DFT results

Within LAK with a full core hole on r²SCAN geometries, an O atom (neighbours Ga at 1.83 Å (which has 4 O), Zn at 1.94 Å (4 O), Zn at 2.01 Å (5 O); 1.5 Å from the defect) at an O vacancy (charge +2; the missing O was bonded to 4 Zn; nearest metals Zn at 1.8 Å, Zn at 2.1 Å, Zn at 2.4 Å, Zn at 2.5 Å and Ga at 3.0 Å) in a-Ga-Zn-O (cation ratio Ga:Zn = 1:1) (broadening width 1 eV, energies corrected to reproduce the experimental peak in ZnO) (remark: not checked against measurements; a learned potential made the glass) is found to have an O K-edge XANES peak height (absolute cross section, peak 1 of 4) of 0.93 Mb, a σ_peak (O K-edge, 2nd of 4 peaks) of 0.96 Mb, a photoabsorption cross-section σ at the 3rd of 4 O K-edge peaks of 0.47 Mb and an O K-edge absorption cross section at the 4th of 4 peaks of 0.48 Mb.
Within r²SCAN with half a core hole, an O atom (neighbours Ga at 1.77 Å (which has 4 O), In at 2.01 Å (5 O)) in amorphous phase of InGaZnO4 (3 K/ps quench) (pristine structure from quench run 7, 1 eV line broadening, absolute energy scale set by the measured peak of ZnO) (remark: not checked against measurements; a learned potential made the glass) is found to have an O K-edge XANES peak height (absolute cross section, peak 1 of 2) of 0.97 Mb and a σ_peak (O K-edge, 2nd of 2 peaks) of 0.78 Mb.
An O atom (neighbours Ga at 1.80 Å (which has 4 O), In at 2.07 Å (6 O), Zn at 2.09 Å (5 O)) in amorphous InGaZnO_x (In/Ga/Zn molar ratio 1/4/1) (pristine structure from quench run 7, 1 eV line broadening, absolute energy scale set by the measured peak of ZnO) was studied in LAK with a full core hole on r²SCAN geometries (remark: not checked against measurements; a learned potential made the glass), where its O K-edge XANES peak height (absolute cross section, peak 1 of 4) equals 0.92 Mb, its σ_peak (O K-edge, 2nd of 4 peaks) equals 0.88 Mb, its photoabsorption cross-section σ at the 3rd of 4 O K-edge peaks equals 0.56 Mb and its O K-edge absorption cross section at the 4th of 4 peaks equals 0.45 Mb.
Within r²SCAN with half a core hole, an O atom (neighbours In at 2.04 Å (which has 5 O), In at 2.09 Å (5 O), Zn at 2.31 Å (6 O), In at 2.37 Å (6 O)) in amorphous InGaZnO_x (In/Ga/Zn molar ratio 2/2/1) (pristine structure from quench run 6, 1 eV line broadening, absolute energy scale set by the measured peak of ZnO) (remark: not checked against measurements; a learned potential made the glass) is found to have an O K-edge XANES peak height (absolute cross section, peak 1 of 3) of 0.90 Mb, a σ_peak (O K-edge, 2nd of 3 peaks) of 0.87 Mb and a photoabsorption cross-section σ at the 3rd of 3 O K-edge peaks of 0.52 Mb.
An O atom (neighbours Zn at 1.89 Å (which has 3 O), In at 2.20 Å (6 O), In at 2.23 Å (6 O), In at 2.25 Å (6 O)) in amorphous InGaZnO_x (In/Ga/Zn molar ratio 3/1/1) (pristine structure from quench run 5, 1 eV line broadening, absolute energy scale set by the measured peak of ZnO) was studied in LAK with a full core hole on r²SCAN geometries (remark: not checked against measurements; a learned potential made the glass), where its O K-edge XANES peak height (absolute cross section, peak 1 of 2) equals 1.50 Mb and its σ_peak (O K-edge, 2nd of 2 peaks) equals 0.72 Mb.
Within r²SCAN with half a core hole, an O atom (neighbours Ga at 1.90 Å (which has 4 O), Ga at 1.91 Å (4 O), Ga at 1.93 Å (4 O); 2.78 Å from the defect) at an O vacancy (charge 0; the missing O was bonded to 2 Ga and 1 Zn; nearest metals Ga at 1.7 Å, Zn at 1.7 Å, Ga at 2.4 Å, Ga at 3.2 Å and Ga at 3.5 Å) in a-Ga-Zn-O (cation ratio Ga:Zn = 2:1) (broadening width 1 eV, energies corrected to reproduce the experimental peak in ZnO) (remark: not checked against measurements; a learned potential made the glass) is found to have an O K-edge XANES peak height (absolute cross section, peak 1 of 2) of 1.28 Mb and a σ_peak (O K-edge, 2nd of 2 peaks) of 1.10 Mb.